| Formula | Symmetry | Method | Remark | Average distance from Ga to its 6 nearest neighbors [Å] |
|---|---|---|---|---|
| GaCl3 | C2/m | PBE+D3(BJ) | - | 2.385 |
| Na4Ni2AlGaF14 | C2/m | DFT (PBEsol) | not the ground state; doubtful | 1.904 |
| Hf4AgZnAlGa5 | P-1 | DFT (PBEsol) | - | 2.612 |